compound & system & functional & remark & result \\
\hline
Pca2₁ Hf0.5Zr0.5O2 with 6.25% Sn on the cation sites & stress-free, one quasi-random Hf15Zr15Sn2O64 cell, uniform polarization reversal with oxygen crossing the cation planes, through Pbcm & HSE06 on r2SCAN+rVV10 geometries & not checked against measurements & switching barrier 180.8 meV per formula unit \\
Pca2₁ ZrO2 with 6.25% Si on the cation sites & (001) film at -3% biaxial strain, one quasi-random Zr30Si2O64 cell, uniform polarization reversal through the tetragonal structure & LDA & not checked against measurements; the tetragonal structure is distorted & switching barrier 51.5 meV per formula unit; energy of the reversed state relative to the start, with the dopants left in place 13.2 meV per formula unit; spontaneous polarization (half the charge switched along c) 58.6 μC/cm² \\
polar orthorhombic (Pca21) Hf0.5Zr0.5O2 with Ta on 6.25% of the cation sites and N on 3.12% of the anion sites & stress-free, one quasi-random Hf15Zr15Ta2O62N2 cell, uniform polarization reversal through the tetragonal structure & PBEsol & not checked against measurements & switching barrier 59.1 meV per formula unit; energy of the reversed state relative to the start, with the dopants left in place -1.1 meV per formula unit; spontaneous polarization (half the charge switched along c) 54.4 μC/cm² \\
polar orthorhombic (Pca21) HfO2 with Mg on 3.12% of the cation sites and compensating vacancies on 1.56% of the O sites & (001) film at -2% biaxial strain, one quasi-random Hf31MgO63 cell, lowest unconstrained path found for polarization reversal in 32 formula units & PBEsol & not checked against measurements; the path passes a structure below both polar states & switching barrier 28.3 meV per formula unit \\
polar orthorhombic (Pca21) HfO2 with Bi on 6.25% of the cation sites and compensating vacancies on 1.56% of the O sites & stress-free, one quasi-random Hf30Bi2O63 cell, uniform polarization reversal with the polar and spacer layers swapping roles & r2SCAN+rVV10 & not checked against measurements & switching barrier 85.4 meV per formula unit; energy of the reversed state relative to the start, with the dopants left in place 27.4 meV per formula unit; spontaneous polarization (half the charge switched along c) 48.7 μC/cm² \\
polar orthorhombic (Pca21) Hf0.5Zr0.5O2 with Ga on 6.25% of the cation sites and compensating vacancies on 1.56% of the O sites & stress-free, one quasi-random Hf15Zr15Ga2O63 cell, uniform polarization reversal with oxygen crossing the cation planes, through Pbcm & r²SCAN & not checked against measurements & switching barrier 153.0 meV per formula unit; energy of the reversed state relative to the start, with the dopants left in place 7.2 meV per formula unit; spontaneous polarization (half the charge switched along c) 72.7 μC/cm² \\
Al0.67Sc0.33N (wurtzite), B content 4.17% of cation sites & stress-free, one quasi-random Al30Sc16B2N48 cell, lowest unconstrained path found for polarization reversal in 48 formula units & LDA & not checked against measurements & switching barrier 52.4 meV per formula unit \\
orthorhombic Pca2₁ HfO2 with Ce on 12.5% of cation sites, the dopants ordered in consecutive neighbouring cation planes perpendicular to the polar phase's b axis & stress-free, Hf28Ce4O64 cell, uniform polarization reversal with the polar and spacer layers swapping roles & PBEsol & not checked against measurements; another path to the same state is lower & switching barrier 70.4 meV per formula unit \\
polar orthorhombic (Pca21) HfO2 with Bi on 12.5% of the cation sites and compensating vacancies on 3.12% of the O sites & stress-free, one quasi-random Hf28Bi4O62 cell, uniform polarization reversal with oxygen crossing the cation planes, through Pbcm & PBEsol & not checked against measurements & switching barrier 172.3 meV per formula unit; energy of the reversed state relative to the start, with the dopants left in place 28.8 meV per formula unit; spontaneous polarization (half the charge switched along c) 71.5 μC/cm² \\
AlN (wurtzite), B content 4.17% of cation sites & stress-free, one quasi-random Al46B2N48 cell, uniform polarization reversal through the layered hexagonal structure & r²SCAN & not checked against measurements & switching barrier 264.4 meV per formula unit; energy of the reversed state relative to the start, with the dopants left in place 0.0 meV per formula unit \\
polar orthorhombic (Pca21) HfO2 with Sr on 3.12% of the cation sites and compensating vacancies on 1.56% of the O sites & (111) film at +1% biaxial strain, one quasi-random Hf31SrO63 cell, uniform polarization reversal with the polar and spacer layers swapping roles & LDA & not checked against measurements; another path to the same state is lower & switching barrier 87.4 meV per formula unit \\
Mo-doped polar orthorhombic (Pca2_1) ZrO2 with Mo on 6.25% of the cation sites and compensating vacancies on 3.12% of the cation sites & stress-free, one quasi-random Zr29Mo2O64 cell, uniform polarization reversal with the polar and spacer layers swapping roles & r²SCAN & not checked against measurements; the saddle didn't fully converge; another path to the same state is lower & switching barrier 63.3 meV per formula unit \\
B4 Al0.75Sc0.25N with 4.17% cation deficiency and 4.17% nitrogen deficiency in the form of charge-compensating vacancies & stress-free, one quasi-random Al34Sc12N46 cell, uniform polarization reversal through the layered hexagonal structure & HSE06 on r2SCAN+rVV10 geometries & not checked against measurements & switching barrier 74.7 meV per formula unit \\
polar orthorhombic (Pca21) ZrO2 with Ba on 3.12% of the cation sites and compensating vacancies on 1.56% of the O sites & (001) film at +2% biaxial strain, one quasi-random Zr31BaO63 cell, uniform polarization reversal with oxygen crossing the cation planes, through Pbcm & LDA & not checked against measurements & switching barrier 125.8 meV per formula unit; energy of the reversed state relative to the start, with the dopants left in place -0.1 meV per formula unit; spontaneous polarization (half the charge switched along c) 65.2 μC/cm² \\
wurtzite GaN with Mg on 16.7% of the cation sites and Si on 16.7% of the cation sites & stress-free, one quasi-random Ga32Mg8Si8N48 cell, lowest unconstrained path found for polarization reversal in 48 formula units & LDA & not checked against measurements & switching barrier 104.7 meV per formula unit \\
Pca2₁ HfO2 with 9.38% Ti on the cation sites & stress-free, one quasi-random Hf29Ti3O64 cell, uniform polarization reversal through the tetragonal structure & PBEsol & not checked against measurements; the tetragonal structure is distorted & switching barrier 64.1 meV per formula unit; energy of the reversed state relative to the start, with the dopants left in place 2.6 meV per formula unit; spontaneous polarization (half the charge switched along c) 53.7 μC/cm² \\
polar orthorhombic (Pca21) ZrO2 with Al on 6.25% of the cation sites and compensating vacancies on 1.56% of the O sites & (001) film at -1% biaxial strain, one quasi-random Zr30Al2O63 cell, uniform polarization reversal with oxygen crossing the cation planes, through Pbcm & LDA & not checked against measurements & switching barrier 120.0 meV per formula unit; energy of the reversed state relative to the start, with the dopants left in place 16.6 meV per formula unit; spontaneous polarization (half the charge switched along c) 71.9 μC/cm² \\
Pca2₁ ZrO2 with 6.25% Ti on the cation sites & stress-free, one quasi-random Zr30Ti2O64 cell, lowest unconstrained path found for polarization reversal in 32 formula units & PBEsol & not checked against measurements; the saddle is unconfirmed & switching barrier 30.2 meV per formula unit \\
Pca2₁ ZrO2 with 6.25% Ce on the cation sites & stress-free, one quasi-random Zr30Ce2O64 cell, lowest unconstrained path found for polarization reversal in 32 formula units & r²SCAN & not checked against measurements & switching barrier 30.8 meV per formula unit \\
polar orthorhombic (Pca21) HfO2 with In on 6.25% of the cation sites and compensating vacancies on 1.56% of the O sites & stress-free, one quasi-random Hf30In2O63 cell, uniform polarization reversal with the polar and spacer layers swapping roles & r2SCAN+rVV10 & not checked against measurements; another path to the same state is lower & switching barrier 95.5 meV per formula unit \\
wurtzite AlN with Ga on 66.7% of the cation sites & stress-free, one quasi-random Ga32Al16N48 cell, lowest unconstrained path found for polarization reversal in 48 formula units & LDA & not checked against measurements & switching barrier 113.6 meV per formula unit \\
wurtzite AlN with Mg on 8.33% of the cation sites and Zr on 8.33% of the cation sites & stress-free, one quasi-random Al40Mg4Zr4N48 cell, uniform polarization reversal through the layered hexagonal structure & HSE06 on r2SCAN+rVV10 geometries & not checked against measurements & switching barrier 149.8 meV per formula unit \\
wurtzite ZnO with Cd on 50% of the cation sites & stress-free, one quasi-random Zn24Cd24O48 cell, uniform polarization reversal through the layered hexagonal structure & r2SCAN+rVV10 & not checked against measurements & switching barrier 56.1 meV per formula unit; energy of the reversed state relative to the start, with the dopants left in place 0.5 meV per formula unit; spontaneous polarization (half the charge switched along c) 72.5 μC/cm² \\
Gd–Si co-doped polar o-phase ZrO2 (Pca2_1) with Gd on 6.25% and Si on 3.12% of cation sites, compensated by vacancies on 1.56% of O sites & stress-free, one quasi-random Zr29Gd2SiO63 cell, lowest unconstrained path found for polarization reversal in 32 formula units & PBEsol & not checked against measurements; its saddle is one of uniform reversal & switching barrier 31.2 meV per formula unit \\
polar orthorhombic (Pca21) ZrO2 with Ca on 3.12% of the cation sites and compensating vacancies on 1.56% of the O sites & (111) film at +2% biaxial strain, one quasi-random Zr31CaO63 cell, uniform polarization reversal with oxygen crossing the cation planes, through Pbcm & r²SCAN & not checked against measurements & switching barrier 151.0 meV per formula unit; energy of the reversed state relative to the start, with the dopants left in place -1.7 meV per formula unit; spontaneous polarization (half the charge switched along c) 71.2 μC/cm² \\
Al0.75Sc0.25N (wurtzite), La content 8.33% of cation sites & (0001) film at +2% biaxial strain, one quasi-random Al32Sc12La4N48 cell, uniform polarization reversal through the layered hexagonal structure & PBEsol & not checked against measurements & switching barrier 183.8 meV per formula unit; energy of the reversed state relative to the start, with the dopants left in place 22.4 meV per formula unit; spontaneous polarization (half the charge switched along c) 96.3 μC/cm² \\
La–Ti co-doped polar o-phase Hf0.5Zr0.5O2 (Pca2_1) with La on 12.5% and Ti on 6.25% of cation sites, compensated by vacancies on 3.12% of O sites & stress-free, one quasi-random Hf13Zr13La4Ti2O62 cell, uniform polarization reversal with oxygen crossing the cation planes, through Pbcm & LDA & not checked against measurements; includes an atom's hop to another site & switching barrier 178.1 meV per formula unit; energy of the reversed state relative to the start, with the dopants left in place 17.2 meV per formula unit; spontaneous polarization (half the charge switched along c) 76.8 μC/cm² \\
polar orthorhombic (Pca21) Hf0.5Zr0.5O2 with Sc on 6.25% of the cation sites and compensating vacancies on 1.56% of the O sites & (111) film at +3% biaxial strain, one quasi-random Hf15Zr15Sc2O63 cell, lowest unconstrained path found for polarization reversal in 32 formula units & HSE06 on r2SCAN+rVV10 geometries & not checked against measurements & switching barrier 16.2 meV per formula unit \\
polar orthorhombic (Pca21) ZrO2 with Sc on 6.25% of the cation sites and compensating vacancies on 1.56% of the O sites & stress-free, one quasi-random Zr30Sc2O63 cell, lowest unconstrained path found for polarization reversal in 32 formula units & r2SCAN+rVV10 & not checked against measurements; its saddle is one of uniform reversal & switching barrier 27.9 meV per formula unit \\
AlN (wurtzite), Ga content 16.7% of cation sites & stress-free, one quasi-random Al40Ga8N48 cell, uniform polarization reversal through the layered hexagonal structure & r2SCAN+rVV10 & not checked against measurements & switching barrier 289.1 meV per formula unit; energy of the reversed state relative to the start, with the dopants left in place 0.0 meV per formula unit \\
Zn/Si co-substituted wurtzite AlN with cation-site fractions of 8.33% Zn and 8.33% Si & (0001) film at -2% biaxial strain, one quasi-random Al40Zn4Si4N48 cell, lowest unconstrained path found for polarization reversal in 48 formula units & PBEsol & not checked against measurements & switching barrier 91.9 meV per formula unit \\
GaN (wurtzite), Gd content 33.3% of cation sites & stress-free, one quasi-random Ga32Gd16N48 cell, lowest unconstrained path found for polarization reversal in 48 formula units & HSE06 on r2SCAN+rVV10 geometries & not checked against measurements & switching barrier 39.2 meV per formula unit \\